Computed values

compound  symmetry  case  method  remark  E_surf [J/m2]
nickel pyrovanadate (Ni2V2O7)  P2_1/c, No. 14  (010) facet  r²SCAN  -  0.7
(2-10) Ba8Sr7Bi8CdIn8O48 surface  P1, No. 1  -  r²SCAN  -  1.1
(101) InAsS4 surface  I-4, No. 82  -  r²SCAN  may be polar  0.3
(311) Ti3Cd3O surface  Fd-3m, No. 227  -  r²SCAN+rVV10  perhaps lowered by a distortion  1.2
(114) Mg8Hg4Zn3BeS16 surface  I-4m2, No. 119  -  r²SCAN  -  0.5
(105) Mn3Si4 surface  I4/mmm, No. 139  -  r²SCAN  -  1.4
Zr4Al3C6  P63/mmc  (0001) surface  r²SCAN  -  1.8
(001) SrYScTe4 surface  P2/m, No. 10  -  r²SCAN  -  0.4
bridgmanite (MgSiO3)  Pnma  (121) surface  r²SCAN  -  1.4
(10-12) Hf2Ti3N4 surface  P-3m1, No. 164  -  r²SCAN  -  2.1
(100) CsTaN2 surface  I-42d, No. 122  -  r²SCAN+rVV10  -  1.8
(10-17) LiSc2O surface  R-3m, No. 166  -  r²SCAN  -  1.0
Sr3La(CN2)2F5  Cm  (110) surface  r²SCAN+rVV10  -  0.9
(111) A15 V3Ir surface  Pm-3n, No. 223  -  r²SCAN+rVV10  -  3.8
(100) Ag2GeSe2S surface  Cmc2_1, No. 36  -  r²SCAN  -  0.1
Ti8FeCu3  P4/mmm  (111) surface, no spin  r²SCAN  -  2.2
(102) KAlSb4 surface  Pnma, No. 62  -  r²SCAN+rVV10  perhaps lowered by a distortion  0.6
(101) NP-LaPtSn surface  -  -  r²SCAN+rVV10  -  1.1
(0001) CaNiPd3O8 surface  R-3m, No. 166  -  r²SCAN  may be polar  1.1
Bi2In2Se5  P-3m1  (10-13) surface  r²SCAN+rVV10  -  0.5
Sr3CaSi2O8  C2/c  (102) surface  r²SCAN  -  1.1
(121) ScFe4Si2 surface  Pnnm, No. 58  -  r²SCAN  -  2.2
(111) Ga8BiSb7 surface  F-43m, No. 216  -  r²SCAN+rVV10  may be polar  0.9
(114) CoCd4In7Sn4As16 surface  I-4, No. 82  -  r²SCAN+rVV10  -  0.7